DFT results

pyrite-type SnO2 [Pa-3, #205], +2.25% shear strain between [110] and [001] / hybrid DFT (HSE06) / min. optical phonon freq. at Γ (imag. as negative): 109.7 cm⁻¹
TeSeO6 [R-3, #148] / DFT (r2SCAN) / min. optical phonon freq. at Γ (imag. as negative): 233.1 cm⁻¹ / direction-averaged optical dielectric constant: 5.363 / n_avg (long-wavelength limit, mean over directions): 2.316